{"formula": "Sc9MgHf2", "sg": "#123", "xc": "DFT (r2SCAN)", "shortest Sc–Sc bond length [Å]": 3.14, "closest Sc–Hf contact distance [Å]": 3.19, "closest Sc–Mg contact distance [Å]": 3.26}
{"formula": "TeSe", "sg": "P212121", "xc": "hybrid DFT (HSE06)", "computed electronic band gap [eV]": 1.27, "observed": "Se0.5Te0.5 (alloy, P3121): optical gap = 0.75 eV (approximate, nominal composition, optical absorption)"}